Calculated properties

Q: What does PBEsol give for a N-for-O substitution (site 10 of 10) in ordered Ta0.5Nb0.5VO5 (No. 6) (with 10% nitrogen) (remark: doubtful: the moment doesn't fit the electron count, so bands are partly filled on this k-mesh)?
A: The cell spin magnetic moment is 0.833 μB and the maximum atom-resolved spin moment is 0.338 μB.

Q: What does PBE0 give for In substituting for Si (site 2 of 4) in SiGe (P3m1) (1 in 16) (remark: doubtful)?
A: The cell spin magnetic moment is 0.000 μB and the maximum atom-resolved spin moment is 0.000 μB.

Task: estimate the LDA result for a Hg-for-In substitution in Al2 In1 N3 (No. 36) (site fraction 1/6).
Answer: cell spin magnetic moment 1 μB and maximum atom-resolved spin moment 0.328 μB

Q: What does PBE give for a neutral missing Sb atom (6-fold site) in a sheet of S1 Sb2 Te2 (35-site supercell) (remark: doubtful: the moment doesn't fit the electron count, so bands are partly filled on this k-mesh)?
A: The cell spin magnetic moment is 0.653 μB and the maximum atom-resolved spin moment is 0.164 μB.

Q: What does PBEsol give for P substituting for C (site 5 of 5) in SiC (P3m1) (1 in 20) (remark: doubtful)?
A: The cell spin magnetic moment is 0.105 μB and the maximum atom-resolved spin moment is 0.002 μB.

Q: What does r2SCAN give for a Ge-for-Bi substitution in α-bismuth niobate (site fraction 1/8)?
A: The cell spin magnetic moment is 1 μB and the maximum atom-resolved spin moment is 0.121 μB.

Q: What does PBEsol give for a neutral missing Zr atom in ordered Hf0.5Zr0.5Se2 (No. 119) (30-site supercell) (remark: doubtful: the moment doesn't fit the electron count, so bands are partly filled on this k-mesh)?
A: The cell spin magnetic moment is 1.173 μB and the maximum atom-resolved spin moment is 0.070 μB.

Task: estimate the PBEsol result for Zn substituting for B in Li3BN2 (P42/mnm) (1 in 4) (remark: doubtful: the moment doesn't fit the electron count, so bands are partly filled on this k-mesh).
Answer: cell spin magnetic moment 0.875 μB and maximum atom-resolved spin moment 0.219 μB

Q: What does r²SCAN+D3(BJ) give for a neutral O vacancy (next to 1 Nb) in KNbO3 (P4mm) (30-atom cell) (remark: doubtful: the moment doesn't fit the electron count, so bands are partly filled on this k-mesh)?
A: The cell spin magnetic moment is 0.623 μB and the maximum atom-resolved spin moment is 0.052 μB.

Q: What does PBE+D3(BJ) give for a neutral missing Ge atom (site 2 of 2) in α-germanium nitride (28-site supercell)?
A: The cell spin magnetic moment is 4.001 μB and the maximum atom-resolved spin moment is 0.646 μB.

Task: estimate the PBE result for a neutral missing N atom (site 8 of 8) in Mg4 N8 Si2 Sn1 Zr1 (No. 1) (32-site supercell) (remark: doubtful: the moment doesn't fit the electron count, so bands are partly filled on this k-mesh).
Answer: cell spin magnetic moment 0.558 μB and maximum atom-resolved spin moment 0.046 μB

Q: What does AM05 give for a Si-for-Ga substitution in a sheet of Cl1 Ga1 Te1 (site fraction 1/12)?
A: The cell spin magnetic moment is 1 μB and the maximum atom-resolved spin moment is 0.251 μB.